Formula & Symmetry & System & Method & Remark & Energy of formation [eV] & lab value \\
\hline
Ta & P42/mnm & neutral monovacancy, the lowest of the inequivalent Ta sites & DFT-r2SCAN & not checked against measurements & 3.20 & Ta (bcc, Im-3m): vacancy formation energy = 3.1 eV (quenched resistivity) \\
CoTi & Pm-3m & neutral Ti vacancy, reconstructed, with one Co atom moved from its own site to a site of Ti, removed Ti referred to the pure element & PBEsol on rescaled r2SCAN geometries & not checked against measurements; run without spin, though r2SCAN and PBEsol would make the crystal ferromagnetic; the whole cell distorts around the lone vacancy, so it may depend much on the cell's size & 1.60 & - \\